Formula  Space group  System  Theory  Ni solution enthalpy [eV]  Dissolution energy of nickel at saturation [eV]  Change in supercell volume due to one Ni atom [Å^3]
orthorhombic Co6GeB2  Immm  Ni at infinite dilution  r²SCAN  -0.20  0.12  0.1
rhombohedral Hf5N4  R-3m  Ni at infinite dilution  r²SCAN  0.69  1.51  10.7
cubic FeCo7  Fm-3m  Ni at infinite dilution  r²SCAN  -0.22  -0.13  -1.1
orthorhombic Ti2TaC3  Pnma  Ni at infinite dilution  r²SCAN  1.84  2.12  7.2
monoclinic Ta2Nb3C4  C2/m  Ni at infinite dilution  PBEsol  1.69  2.04  7.3
CuSi  Immm  dilute Ni solute  r²SCAN  -1.04  0.02  -3.1
monoclinic TiNb5C6  C2/m  Ni at infinite dilution  r²SCAN  2.05  2.19  7.3
orthorhombic ScTi3N4  Cmmm  Ni at infinite dilution  r²SCAN  1.32  1.32  -0.2